Simulation summary

1. Sr6TaSe8 (space group Fm-3m, No. 225): SevenNet-0 (machine-learned potential) lowest zone-center optical phonon frequency (negative if imaginary) 44.10 cm⁻¹
2. Mg6TeSe5 (space group C2/m, No. 12): PET-OMat-S (machine-learned potential) lowest zone-center optical phonon frequency (negative if imaginary) 63.71 cm⁻¹
3. HfZrTiSiS8 (space group I-4, No. 82): MACE-MPA-0+D3(BJ) (machine-learned potential) lowest zone-center optical phonon frequency (negative if imaginary) -76.73 cm⁻¹
4. Mn3Al2Sn (space group Cmmm, No. 65): GGA-PBEsol lowest zone-center optical phonon frequency (negative if imaginary) 150.9 cm⁻¹
5. VNi3 (space group P63/mmc, No. 194): PET-OMat-S (machine-learned potential) lowest zone-center optical phonon frequency (negative if imaginary) 143.6 cm⁻¹
6. hexagonal TaB2, ε = +3.6% along [11-20], all other strain components zero: GGA-PBEsol lowest zone-center optical phonon frequency (negative if imaginary) 350.4 cm⁻¹
7. ordered Sn0.1875Ge0.75Si0.0625 (space group P3m1, No. 156): GFN1-xTB (tight binding) lowest zone-center optical phonon frequency (negative if imaginary) 23.16 cm⁻¹
8. W3Ni4 (space group I4/mmm, No. 139): EAM (force field) (remark: doubtful: it relaxed to a cell whose proportions differ from the given one's by over 8%) lowest zone-center optical phonon frequency (negative if imaginary) 73.84 cm⁻¹
9. C2H6N4Se2 (space group P21/c, No. 14), P = 1.5 GPa: HSE06+D3 lowest zone-center optical phonon frequency (negative if imaginary) 61.44 cm⁻¹
10. Hf2Co3Si4 (space group P-3m1): PET-OMat-S (machine-learned potential) lowest zone-center optical phonon frequency (negative if imaginary) 70.12 cm⁻¹
11. NbOBr2I (space group C2, No. 5): MACE-MPA-0+D3(BJ) (machine-learned potential) lowest zone-center optical phonon frequency (negative if imaginary) 37.24 cm⁻¹
12. PbGe3 (space group P-4m2), on the lattice of SnGe3: GGA-PBEsol lowest zone-center optical phonon frequency (negative if imaginary) 37.89 cm⁻¹
13. Sr2PtO4 (space group Cmmm): MACE-MPA-0 (machine-learned potential) lowest zone-center optical phonon frequency (negative if imaginary) 86.59 cm⁻¹
14. KVN2 (space group Fd-3m, No. 227): HSE lowest zone-center optical phonon frequency (negative if imaginary) -133.4 cm⁻¹
15. NiRhPdGa (space group F-43m, No. 216): GGA-PBEsol lowest zone-center optical phonon frequency (negative if imaginary) 159.1 cm⁻¹
16. NiTa2Cl12 (space group P-1, No. 2): rVV10 lowest zone-center optical phonon frequency (negative if imaginary) 49.63 cm⁻¹
17. C13H17I2N5O2Pt (space group P-1): rVV10 lowest zone-center optical phonon frequency (negative if imaginary) 20.82 cm⁻¹
18. Zn3AsCl3 (space group Pm, No. 6): PET-OMAD-S (machine-learned potential) lowest zone-center optical phonon frequency (negative if imaginary) 45.64 cm⁻¹
19. Ge2SnS3 (space group P-3m1, No. 164): BEEF-vdW lowest zone-center optical phonon frequency (negative if imaginary) -127.3 cm⁻¹
20. TiWO5 (space group Pmc21, No. 26): PET-OMAD-S (machine-learned potential) lowest zone-center optical phonon frequency (negative if imaginary) 70.75 cm⁻¹
21. ordered Ba3Sn0.5Si0.5O (space group P4/mmm, No. 123): GGA-PBEsol lowest zone-center optical phonon frequency (negative if imaginary) -25.98 cm⁻¹
22. ordered NaInS1.5Te0.5 (space group C2, No. 5): PET-OMat-S (machine-learned potential) lowest zone-center optical phonon frequency (negative if imaginary) 53.48 cm⁻¹
23. BeZn3S4 (space group P-43m, No. 215): PET-MAD-S 1.6 (machine-learned potential) lowest zone-center optical phonon frequency (negative if imaginary) 98.51 cm⁻¹
24. Ca3HgO (space group Pm-3m): optB86b-vdW lowest zone-center optical phonon frequency (negative if imaginary) 82.32 cm⁻¹